Calculated properties

[HLE17] Cs2TaClBr5 (I4mm), Bi substituting for Ta, 1 in 4: average DOS within approximately ±0.4 eV of the Fermi level = 0.664 states/eV per atom
[LDA] Sc4GeS3, (100)-cut slab, ca. 8 Å thick, outermost scandium exchanged for indium: work function Φ = 4.07 eV
[PBEsol] Cu2HgSnS3Te (Cm, #8): average DOS within approximately ±0.4 eV of the Fermi level = 0.144 states/eV per atom
[HSE06] Pd3Ni5Ge4 (Pm, #6), neutral C interstitial, 24-atom supercell, elemental reference states (remark: doubtful: it includes the strain energy of another functional's geometry): defect formation energy = 2.29 eV
[HISS] RuSn2 (I4/mcm, #140): average DOS within approximately ±0.4 eV of the Fermi level = 0.407 states/eV per atom
[r2SCAN+D3(BJ)-ATM] CdHgTe2 (I-42d, #122), (110)-oriented surface, d_slab = 11.5 Å: surface formation energy = 0.30 J m-2
[r2SCAN] W2AlInO8 (P-3m1, #164) (remark: doubtful): directional harmonic mean hole mass ⟨1/mh*⟩⁻¹ = 2.516 m_0
[MACE-MPA-0 (machine-learned potential)] BaIrGeO6 (P312, #149), (11-20)-oriented surface, d_slab = 5.1 Å (remark: not the ground state): surface formation energy = 0.60 J m-2
[HISS] LaTi2Ga4 (I4/mmm, #139), (100)-oriented surface, d_slab = 6.8 Å: work function Φ = 4.44 eV
[HSE06] Cd2GeAs4 (Pnma, #62), Ga-on-Ge substitution, 1 out of 4: calculated largest energy gap near the Fermi level = 0.639 eV, calculated HOMO-LUMO energy gap ΔEHL = 0.000 eV
[PBEsol] ScCo3B2 (P6/mmm, #191): average DOS within approximately ±0.4 eV of the Fermi level = 0.605 states/eV per atom
[HSE06] TiAu9 (C2/m), neutral Au vacancy (site 1 of 5), 30-atom cell, Au-rich (remark: doubtful: it includes the strain energy of another functional's geometry): defect formation energy = 0.54 eV
[r2SCAN+rVV10] Pt4Ni3PdAu4Ga4 (I4mm, #107): calculated energy band gap = 0.00 eV
[r2SCAN+rVV10] CaMo2O4 (Imma, #74), Cr-on-Mo substitution, 1 out of 8: net spin magnetisation per cell = 0.000 μ_B, largest local magnetic moment (spin contribution) = 2.520 μ_B
[HSE06] Nb3WSeTe7 (Cm), As substituting for Se, 1 in 4 (remark: doubtful: the cells may differ in a second way, such as a distortion that only some of them made, so their differences needn't come from the stated change): average DOS within approximately ±0.4 eV of the Fermi level = 0.486 states/eV per atom
[BLYP] SnGe8C (Cm, #8): average DOS within approximately ±0.4 eV of the Fermi level = 0.094 states/eV per atom
[HSEsol] Cu2Ni2Zn4SiGe (P2/m, #10): mean atomic volume = 13.4 Å3/atom
[MACE-MPA-0 (machine-learned potential)] RhAuCu4 (F-43m, #216), neutral Au vacancy, 24-atom supercell, elemental reference states: defect formation energy = 1.80 eV
[r2SCAN] TiNb2 (I4/mmm, #139), (110)-oriented surface, d_slab = 11.5 Å: average DOS within approximately ±0.2 eV of the Fermi level = 1.549 states/eV per atom
[HISS] Cu2Ge (P4/nmm, #129), (100)-oriented surface, d_slab = 9.2 Å: work function Φ = 4.69 eV
[r2SCAN] In2MnZr2S6 (C2/m, #12), Pb-on-In substitution, 1 out of 6 (remark: not the ground state): net spin magnetisation per cell = 14.01 μ_B, largest local magnetic moment (spin contribution) = 4.402 μ_B
[PBEsol] Cd2SeTe (I-42d, #122), (110)-oriented surface, d_slab = 4.4 Å: E_vac − E_VBM = 5.55 eV
[MACE-MPA-0 (machine-learned potential)] Hf4AgPd3Cu4 (I4mm, #107): polycrystalline transverse sound velocity = 2.168 km/s, θD^el = 284.1 K
[HSE06+D3(BJ)] hafnium trisulphide (HfS3) (P21/m, #11), Cd-on-S substitution (site 3 of 3), 1 out of 24 (remark: doubtful: a missing or small moment may come from starting with too little spin, or none): calculated HOMO-LUMO energy gap ΔEHL = 0.000 eV, net spin magnetisation per cell = 0.000 μ_B, largest local magnetic moment (spin contribution) = 0.000 μ_B
[PBEsol] MgScGa, (110)-cut slab, ca. 9 Å thick, outermost scandium exchanged for lutetium: ⟨dNN⟩ = 2.745 angstrom, separation of the outermost nuclei along the surface normal = 6.993 angstrom, minimum distance d_min from a substitution site to any atom in the rest of the slab = 2.797 angstrom
[OFR2] Mg3Hf3Zr (P63/m) (remark: doubtful: it includes the strain energy of another functional's geometry): heat of formation = 0.08 eV atom⁻¹
[HSE06] SrMnSn (P4/nmm, #129), neutral native Sn interstitial, 24-atom supercell, elemental reference states (remark: doubtful: it includes the strain energy of another functional's geometry): defect formation energy = 2.83 eV
[r2SCAN] Mn4GaC2As (P-6m2), (11-20) surface, 4.4 Å film: calculated energy band gap = 0.00 eV
[r2SCAN+rVV10] VN (I41md), (110) surface, 4.7 Å film: E_vac − E_VBM = 3.39 eV
[r2SCAN] ScGaAlN3 (P3m1, #156), Ti-on-Sc substitution, 1 out of 4 (remark: doubtful: the moment doesn't fit the electron count, so bands are partly filled on this k-mesh): net spin magnetisation per cell = 0.838 μ_B, largest local magnetic moment (spin contribution) = 0.497 μ_B
[SevenNet-0+D3(BJ) (machine-learned potential)] chalcopyrite zinc germanium diphosphide, Ni-on-Zn substitution, 1 out of 8: substitutional energy = 0.15 eV
[HSE06] Rb2LiAlH6 (Fm-3m, #225), Cs-on-Rb substitution, 1 out of 8: substitutional energy = 0.18 eV